Computed values

At the r2SCAN+rVV10 level, a shorted BaTiO3-based FeCAP (P4mm phase, (001) orientation) with Au(001) electrodes (16 cation planes thick, ending in TiO2 below and BaO above, fcc Au strained to fit the film, abrupt single-domain model, polarized toward the top interface, planes counted from the interface that the polarization points away from) (remark: not checked against measurements) shows a mean net Bader charge on the cations of cation layer 13 of 2.29 e, a mean net Bader charge on the cations of cation layer 14 of 1.57 e, a mean net Bader charge on the cations of cation layer 15 of 2.28 e and a mean net Bader charge on the cations of cation layer 16 of 1.56 e. According to r2SCAN+rVV10, a shorted PbTiO3-based FeCAP (P4mm phase, (001) orientation) with Al(001) electrodes (17 cation planes thick, ending in PbO, fcc Al strained to fit the film, abrupt single-domain model, planes counted from the interface that the polarization points away from) (remark: not checked against measurements) has a mean net Bader charge on the cations of cation layer 13 of 1.43 e, a mean net Bader charge on the cations of cation layer 14 of 2.29 e, a mean net Bader charge on the cations of cation layer 15 of 1.43 e, a mean net Bader charge on the cations of cation layer 16 of 2.29 e and a mean net Bader charge on the cations of cation layer 17 of 0.92 e. According to r2SCAN+rVV10, a short-circuited SrMoO3/KNbO3/SrMoO3 (001) capacitor with a tetragonal P4mm film and SrO-terminated electrodes (17 cation planes thick, ending in NbO2, cubic perovskite SrMoO3 strained to fit the film, abrupt single-domain model, planes counted from the interface that the polarization points away from) (remark: not checked against measurements) has a mean net Bader charge on the cations of cation layer 13 of 2.82 e, a mean net Bader charge on the cations of cation layer 14 of 0.83 e, a mean net Bader charge on the cations of cation layer 15 of 2.83 e, a mean net Bader charge on the cations of cation layer 16 of 0.83 e and a mean net Bader charge on the cations of cation layer 17 of 2.76 e. At the r2SCAN+rVV10 level, a short-circuited TiC(001)/KNbO3(001)/TiC(001) heterostructure with KNbO3 in the tetragonal P4mm phase (17 cation planes thick, ending in NbO2, rock-salt TiC strained to fit the film, abrupt single-domain model, planes counted from the interface that the polarization points away from) (remark: not checked against measurements; the electrode is strained by up to 8.1%) shows a mean net Bader charge on the cations of cation layer 13 of 2.84 e, a mean net Bader charge on the cations of cation layer 14 of 0.83 e, a mean net Bader charge on the cations of cation layer 15 of 2.83 e, a mean net Bader charge on the cations of cation layer 16 of 0.83 e and a mean net Bader charge on the cations of cation layer 17 of 2.61 e. At the r2SCAN+rVV10 level, a shorted capacitor of tetragonal (P4mm) BaTiO3 (001) between SrO-ended SrRuO3(001) electrodes (17 cation planes thick, ending in TiO2, at -2.2% biaxial strain, cubic perovskite SrRuO3 strained to fit the film, abrupt single-domain model, planes counted from the interface that the polarization points away from) (remark: not checked against measurements) shows a mean net Bader charge on the cations of cation layer 13 of 2.28 e, a mean net Bader charge on the cations of cation layer 14 of 1.56 e, a mean net Bader charge on the cations of cation layer 15 of 2.28 e, a mean net Bader charge on the cations of cation layer 16 of 1.56 e and a mean net Bader charge on the cations of cation layer 17 of 2.28 e. At the r2SCAN+rVV10 level, a short-circuited SrNbO3/PbTiO3/SrNbO3 (001) capacitor with a tetragonal P4mm film and SrO-terminated electrodes (17 cation planes thick, ending in TiO2, cubic perovskite SrNbO3 strained to fit the film, abrupt single-domain model, planes counted from the interface that the polarization points away from) (remark: not checked against measurements) shows a mean net Bader charge on the cations of cation layer 13 of 2.26 e, a mean net Bader charge on the cations of cation layer 14 of 1.42 e, a mean net Bader charge on the cations of cation layer 15 of 2.24 e, a mean net Bader charge on the cations of cation layer 16 of 1.42 e and a mean net Bader charge on the cations of cation layer 17 of 2.22 e. At the r2SCAN+rVV10 level, a shorted capacitor of tetragonal (P4mm) PbTiO3 (001) between Pt(001) electrodes (17 cation planes thick, ending in TiO2, fcc Pt strained to fit the film, abrupt single-domain model, with Sn in place of all the outermost cations at its top interface, polarized away from the top interface, planes counted from the interface that the polarization points away from) (remark: not checked against measurements) shows a mean net Bader charge on the cations of cation layer 13 of 2.29 e, a mean net Bader charge on the cations of cation layer 14 of 1.43 e, a mean net Bader charge on the cations of cation layer 15 of 2.29 e, a mean net Bader charge on the cations of cation layer 16 of 1.43 e and a mean net Bader charge on the cations of cation layer 17 of 2.12 e. According to r2SCAN+rVV10, a short-circuited SrRuO3/PbTiO3/SrRuO3 (001) capacitor with a tetragonal P4mm film and RuO2-terminated electrodes (17 cation planes thick, ending in PbO, cubic perovskite SrRuO3 strained to fit the film, abrupt single-domain model, with Sr in place of all the outermost cations at its top interface, polarized toward the top interface, planes counted from the interface that the polarization points away from) (remark: not checked against measurements) has a mean net Bader charge on the cations of cation layer 13 of 1.44 e, a mean net Bader charge on the cations of cation layer 14 of 2.32 e, a mean net Bader charge on the cations of cation layer 15 of 1.43 e, a mean net Bader charge on the cations of cation layer 16 of 2.28 e and a mean net Bader charge on the cations of cation layer 17 of 1.62 e.